DFT results

HISS run on tetragonal EuGa₄(100) surface in No. 139, d_slab = 6.5 Å (remark: doubtful) finished: density of states within about 0.2 eV of the Fermi energy = 0.400 states/eV per atom, spin polarisation near the Fermi level = -11.91 %